We ran r2SCAN molecular dynamics on the As primary knock-on atom (PKA) in aluminium arsenide (F4̄3m) (4-fold coordinated by Al, 144-atom simulation cell at 0 K) (remark: not checked against measurements) and found that its average displacement threshold energy for creating any lasting defect, over 6 random directions is 22.9 eV, its lowest displacement threshold among 10 trial directions, for any lasting damage is 11.4 eV, its ⟨Ed⟩ (Frenkel pair, not necessarily of the recoiling atom), 6 random directions is 22.9 eV and its lowest threshold displacement energy for a Frenkel pair, not necessarily of the struck atom, of 10 directions tried is 11.4 eV.